Computed values

| compound | space group | system | theory | strain energy [meV/atom] | avg. in-plane stress (+ = tension) [GPa] |
|---|---|---|---|---|---|
| Nb1 O8 Ti1 V2 | Cmmm | under biaxial strain of -1.5% in the (001) plane | PET-OMat-S (machine-learned potential) | 4.413 | -4.208 |